Calculated properties

MgLa4Ga in P4/mmm, no. 123
functional: PET-MAD-S 1.6 (machine-learned potential)
C44: 23.47 GPa
VRH Poisson's ratio: 0.335
longitudinal sound velocity v_l (polycrystalline): 2.742 km/s
transverse sound velocity v_t of the polycrystalline aggregate: 1.366 km/s
θ_D from the mean sound velocity: 145.4 K